We ran MS-PBEl on the (110) facet of Ru4IrNiAl4 [P4mm] (8.3 Å film) (remark: doubtful: it includes the strain energy of another functional's geometry) and found that its surface energy is 2.38 J/m2.